PBEsol gives TcPd2 (Immm) a calculated band gap of 0.00 eV. G0W0 with spin-orbit coupling gives ZrOSe (P4/nmm) a calculated band gap of 1.45 eV. r2SCAN predicts that HfRu3B (Pm-3m) has a calculated band gap of 0.00 eV. HSE06 gives Si2O3F2 (Cc) a calculated band gap of 8.08 eV. HSE06 predicts that KTh2Nb3O12 (C2/c) has a calculated band gap of 5.22 eV. r2SCAN predicts that Li3Th(CN2)3(N3) (R-3m) has a calculated band gap of 4.08 eV. HSE06 gives Ag2CdTiS4 (I-4) a calculated band gap of 2.06 eV. r²SCAN+rVV10 predicts that NaSb3O4Cl2 (Amm2) has a calculated band gap of 2.29 eV.